Calculated properties

## SrAg2PuF8 (space group Pmmm)
r²SCAN+U results
Pu-site μ$_{spin}$ magnitude (incl. SOC): 3.41 Bohr magnetons